rock salt AlN with Zn on 8.33% of the cation sites and Zr on 8.33% of the cation sites (stress-free, one quasi-random Al40Zn4Zr4N48 cell) was studied in PBEsol (remark: not checked against measurements), where its a lattice parameter equals 4.133 Å.
Within LDA, the tetragonal (P42/nmc) phase of ZrO2 doped with Nd on 6.25% of cation sites, with 1.56% of the O sites vacant for charge compensation (fully relaxed, single Zr30Nd2O63 SQS) (remark: the same calculation in r2SCAN+rVV10 missed its lab check; the cell is held, and may deform if free) is found to have an average clamped static dielectric constant of 37.2, a lowest eigenvalue of the clamped static dielectric tensor of 28.7, an intermediate principal low-frequency dielectric constant at constant strain, ionic plus electronic of 34.7 and a highest principal static relative permittivity at constant strain of 48.3.
H_O (one H on an O site) in amorphous In-Ga-Zn oxide with In:Ga:Zn = 5:1:3 (average over sites) was studied in HSE06 (relaxed in HSE06) (remark: a learned potential made the glass; not checked against measurements; in r2SCAN it would probably ionise first at some sites), where its minimum single-hop migration barrier of H among metal sites, q = +1 equals 1.79 eV and its ΔE‡ of the lowest-barrier hop from H on metal to hydroxyl, defect charge +1 equals 1.32 eV.
Within PBEsol (partly with r2SCAN force constants) + T-matrix and Boltzmann transport, Ge on Si's site in 4H-SiC (space group P63mc) (4H polytype, hexagonal (h) Si site, neutral, averaged over directions) (remark: the same calculation in r2SCAN missed its lab check) is found to have a critical defect density nc for a 10% loss of lattice thermal conductivity (LTC) at 300 K of 5e+18 cm^-3 and a critical defect density nc for a 50% loss of lattice thermal conductivity (LTC) at 300 K of 1e+20 cm^-3.
c-C(CH2CH3)CH2CH2CHCH on CoSi2(110) with mixed Co/Si termination was studied in optB88-vdW//rev-vdW-DF2 (remark: the same calculation in rev-vdW-DF2 missed its lab check), where its formation energy ΔEf with respect to gaseous CH4 and H2 equals 5.27 eV.
InP(110) + 2.7 H/nm² (adsorbed on the bare surface) (periodic surface cell, 1.47 nm² in area) was studied in HSE06//r2SCAN+rVV10 (remark: r2SCAN+rVV10 missed its lab check on level shifts), where its vacuum level shift relative to the unmodified surface, referenced to the electrostatic potential deep in the slab equals -0.06 eV.
gaseous Ir(CO)(CNMe)⁻ (singlet, anion of: carbonyl(methyl isocyanide)iridium) was studied in ωB97X-D3(BJ), where its Hirshfeld charge q(Ir) equals -0.29 e, its Hirshfeld fragment charge of CO equals -0.34 e and its Hirshfeld charge on the methyl isocyanide ligand equals -0.37 e.
NaCl-type ZnO with Sr substituting 8.33% of the cations (fully relaxed, single Zn44Sr4O48 SQS) was studied in r2SCAN+rVV10, where its volume/cation equals 20.60 Å^3.